First-principles data

At the HSE level, the point defect Ag_C in cubic diamond (C) (charge +1, spin 1, about C3v symmetry, nucleus: C with 4 C at 1.48 to 1.56 Å, 1.48 Å from the atom with the most spin, mean of 6 alike) shows a ¹³C hyperfine A-tensor eigenvalue closest to zero of -6.06 MHz, a middle principal component of the carbon-13 HFC tensor (ordered by magnitude) of -7.93 MHz, a largest-magnitude principal value of the ¹³C hyperfine tensor of -9.22 MHz and a core contribution to A_iso(¹³C) of 0.44 MHz.
According to HSE, Al on Si's site next to Ge on Si's site in 4H-SiC [P63mc] (4H polytype, charge 0, spin 1/2, on the hexagonal site of Si and the hexagonal site of Si, about C1 symmetry, nucleus: C with 4 Si at 1.89 to 1.90 Å, 3.0 Å from the atom with the most spin) (remark: probably depends on the cell's size) has a ¹³C hyperfine A-tensor eigenvalue closest to zero of -2.40 MHz, a middle principal component of the carbon-13 HFC tensor (ordered by magnitude) of -2.48 MHz, a largest-magnitude principal value of the ¹³C hyperfine tensor of 25.6 MHz and a core contribution to A_iso(¹³C) of -10.8 MHz.
According to HSE, the (Si_B + C_N) complex in cubic BN (charge +1, spin 1/2, about C3v symmetry, nucleus: C with 3 B at 1.56 to 1.57 Å and 1 Si at 1.74 Å, part of the defect and with the most spin) (remark: probably depends on the cell's size) has a ¹³C hyperfine A-tensor eigenvalue closest to zero of 42.4 MHz, a middle principal component of the carbon-13 HFC tensor (ordered by magnitude) of 42.4 MHz, a largest-magnitude principal value of the ¹³C hyperfine tensor of 128 MHz and a core contribution to A_iso(¹³C) of -31.3 MHz.